DFT results

| compound | method | remark | migration barrier of the Zn interstitial or interstitialcy (along [11-1]) [eV] |
|---|---|---|---|
| Zn diffusion along the Σ3(112)[1-10] symmetric tilt GB in fcc Rh | r2SCAN | this method missed its lab check; may depend on the cell's width | 1.28 |